Q: What does r²SCAN give for intermetallic Rh$_{7}$In$_{3}$ (C2/m, no. 12)?
A: The average atomic basin volume of rhodium from Bader analysis is 16.0 Å^3 and the average atomic basin volume of indium from Bader analysis is 14.0 Å^3.